Simulation summary

| crystal | space group | functional | G_Hill [GPa] | Hill Young's modulus E_H [GPa] | Voigt-Reuss-Hill Poisson ratio ν_VRH | empirical Vickers hardness estimate [GPa] | v_L (polycrystal) [km s⁻¹] |
|---|---|---|---|---|---|---|---|
| GaAl2P3 | Imm2 | r²SCAN | 54.08 | 135.2 | 0.250 | 8.167 | 7.436 |